DFT results

4H-SiC in P6₃mc, hexagonal, La_C, polytype 4H, h site of the C sublattice, charge q = -1, relaxed geometry with off-site La, free-carrier scattering omitted, defect density 1e20/cm³
functional: r²SCAN + T-matrix and Boltzmann transport
remark: this method missed its lab check on dopants that give free carriers; the defect's scattering is probably a little low
lattice thermal conductivity perpendicular to the c axis at 300 K: 117 W m⁻¹ K⁻¹
c-axis lattice thermal conductivity κ_L at 300 K: 106 W m⁻¹ K⁻¹